Simulation summary

We ran DFT-r2SCAN on Al2CoMn(110) surface (space group P4/mmm) (4.0-Å-thick slab) and found that its net magnetic moment μ is 1.18 μB/atom.

We ran LAK on Ni5Co2Fe (space group Pm) and found that its net magnetic moment μ is 1.27 μB/atom.

We ran DFT-PBE on a (111) slab of cobalt (Co) (thickness ~14 Å, Rh replacing the outermost Co atoms) and found that its net magnetic moment μ is 1.32 μB/atom.

We ran r2SCAN+rVV10 on the (110) surface of D03 Fe3Co (space group Fm-3m) (4.0 Å film) and found that its net magnetic moment μ is 2.60 μB/atom.

We ran DFT (LDA) on a sheet of Cr3AlO4Cl4 (space group Amm2) (2 layers) and found that its net magnetic moment μ is 0.75 μB/atom.

We ran DFT-PBE on the (100) surface of Sr-122 (SrFe2As2) (space group I4/mmm) (7.9-Å-thick slab) and found that its net magnetic moment μ is 0.71 μB/atom.

When CuCrTiS4 (space group Imma) is calculated with BLYP, the net magnetic moment μ is 0.42 μB/atom.

We ran DFT-PBE on V2WHfO8 (space group Pmmm) and found that its net magnetic moment μ is 0.28 μB/atom.

When FeCo (space group Pm-3m) is calculated with PW91, the net magnetic moment μ is 2.22 μB/atom. In experiments on FeCo (Pm-3m), the saturation moment per atom is 2.5 μB (0 K).

When NbVO4 (space group Cmmm) is calculated with PBE+U, the net magnetic moment μ is 0.32 μB/atom.

When the (001) surface of bcc Fe (space group Im-3m) (7.1 Å film) is calculated with DFT-PBE, the net magnetic moment μ is 2.68 μB/atom.

When Nb2CrCN2(001) surface (space group Immm) (4.6-Å-thick slab) is calculated with DFT-PBEsol, the net magnetic moment μ is 0.43 μB/atom.